compound  system  method  remark  strontium segregation energy relative to the mid-slab position, negative values favorable [eV per Sr]
freestanding (101)-oriented tetragonal Hf0.5Zr0.5O2 (P42/nmc) thin film with a thickness of 6 cation layers  indexed on a 3.6 × 3.6 × 5.2 Å cell, Hf and Zr in alternate planes, with 2 H2O taken up on each face, doped with 1 Sr for Hf and 1 O vacancy per 45 Å² cell, dopants in the second cation layer at the face with the higher vacuum level before doping  r2SCAN on r2SCAN+rVV10 geometries  the same calculation in r2SCAN+rVV10 missed its lab check; includes a lasting rearrangement of the host  -0.441